DFT results

ordered KCl<sub>0.2</sub>I<sub>0.8</sub> in Immm by HSE06 => ω<sub>max</sub>(Γ) of the simulation cell 140.0 cm-1
Cd<sub>7</sub>S<sub>2</sub>Se<sub>2</sub>Te<sub>3</sub> in R3m by Stillinger-Weber (force field) => elastic constant C<sub>44</sub> 24.76 GPa, isotropic Poisson ratio (VRH) 0.274, aggregate compressional wave velocity V<sub>P</sub> 3.849 km/s, aggregate shear-wave velocity V<sub>S</sub> 2.148 km/s, Debye characteristic temperature from elastic data 230.8 K